Computed values

r2SCAN+rVV10 gives tetragonal Ag2 Cu1 Ge1 Te4 (I-4, No. 82) a volume-normalised absorption cross-section of a small spherical particle in water over 400–700 nm of 11 μm²/μm³ and a volume-normalised absorption cross-section of a small spherical particle in water over 700–1350 nm of 11 μm²/μm³.
r2SCAN+U gives monoclinic Cr3 O8 Rb1 (C2/m, No. 12) an elastic stiffness constant C46 of 1.7 GPa.
HSE06 gives K3MgV2F9 (P-3m1) a maximum magnitude of the atomic-sphere moment μ(V) of 2.27 Bohr magnetons.
r2SCAN+rVV10 gives triclinic Rb1 S4 Sb2 (P-1, No. 2) an occupation n_4p per Rb atom of 6.0, a Rb 4p-band center vs. VBM (occupied states) of -10.71 eV, an occupation n_5s per Sb atom of 1.8, a Sb 5s-band center vs. VBM (occupied states) of -8.46 eV, an occupation n_5p per Sb atom of 2.5 and an occupation n_3p per S atom of 4.6.